AgMnSe2 (space group No. 6) was studied in r2SCAN meta-GGA, where its electron DOS mass m_de equals 1.9 m_e, its N_c at room temperature equals 6.5e+19 cm⁻³, its ΔE to next CB (same spin) equals 1.17 eV, its separation between the spin-up and spin-down conduction band minima equals 0.08 eV, its effective mass of a hole (m*_h) equals 0.54 m_e and its effective hole mass for density of states calculations equals 0.35 m_e. Tl2AgAuTe2 (space group P-6m2) was studied in r2SCAN+rVV10, where its α_s (opaque sample) equals 60 %, its daylight transmittance of a 10 nm film equals 28 %, its width of the energy range where the principal components of Re ε differ in sign equals 0.00 eV and its avg. Im ε_inter for λ from 800 to 2500 nm equals 5.3. Within r2SCAN+rVV10, RbCrP2Se3S4 (space group No. 5) is found to have a splitting between the top valence band and the next same-spin band of 0.07 eV. Ba4PtSBr2 (space group No. 10) was studied in r2SCAN+rVV10, where its Br 4p electron count per atom (filled states) equals 5.8 and its normalized first moment of the occupied Br 4p projected density of states about E_F equals -5.92 eV.